Simulation summary

Sn<sub>3</sub>AlIn<sub>2</sub>Au<sub>4</sub> (P3m1, trigonal) was studied in DFT-r2SCAN, where its volume equals 22.8 Å³/atom.
Within DFT-r2SCAN, Ga<sub>12</sub>AgSc<sub>3</sub> (P4/mmm, tetragonal) is found to have a volume of 17.1 Å³/atom.
Zr<sub>2</sub>HfO (Pnna, orthorhombic) was studied in DFT-r2SCAN, where its volume equals 17.8 Å³/atom.
Within DFT-r2SCAN, InMg<sub>2</sub>Y<sub>2</sub> (R-3m, rhombohedral) is found to have a volume of 26.9 Å³/atom.
Eu2MgReO6 (P21/c) was studied in DFT-r2SCAN, where its volume equals 12.1 Å³/atom.
Ga<sub>4</sub>Zn<sub>5</sub>Ag<sub>2</sub> (C2/m, monoclinic) was studied in DFT-r2SCAN, where its volume equals 16.9 Å³/atom.
CoScGe (P-62m, hexagonal) was studied in DFT-r2SCAN, where its volume equals 15.6 Å³/atom.
Ca6PdZn2 (Immm) was studied in DFT-r2SCAN, where its volume equals 29.9 Å³/atom.
In<sub>2</sub>Cu<sub>4</sub>TiSc (P4/mmm, tetragonal) was studied in DFT-r2SCAN, where its volume equals 15.5 Å³/atom.
CrW<sub>3</sub>B<sub>4</sub> (Imm2, orthorhombic) was studied in DFT-r2SCAN, where its volume equals 10.0 Å³/atom.
Within DFT-r2SCAN, CaSr<sub>12</sub>Ba<sub>3</sub> (P4/mmm, tetragonal) is found to have a volume of 58.3 Å³/atom.
Within r2SCAN+rVV10, Sc<sub>2</sub>BrCl<sub>2</sub> (C2/m, monoclinic) is found to have a volume of 25.1 Å³/atom.
Within r2SCAN+rVV10, UCsSe<sub>2</sub>F (P2<sub>1</sub>/m, monoclinic) is found to have a volume of 31.8 Å³/atom.
FeCaTl<sub>2</sub>Cl<sub>6</sub> (P2<sub>1</sub>/c, monoclinic) was studied in r2SCAN+U+rVV10, where its volume equals 26.1 Å³/atom.
UBi<sub>2</sub>Rb<sub>3</sub>Te<sub>6</sub> (C2/m, monoclinic) was studied in r2SCAN+rVV10, where its volume equals 38.7 Å³/atom.
Within r2SCAN+rVV10, SrCs<sub>4</sub>Ge<sub>3</sub>Se<sub>9</sub> (R3, rhombohedral) is found to have a volume of 32.8 Å³/atom.